Ag2AlInSe4 in C2, No. 5; HSE06 hybrid DFT; energy of mixing from AgInSe2 and AgAlSe2 in the I-42d structure 0.757 meV/atom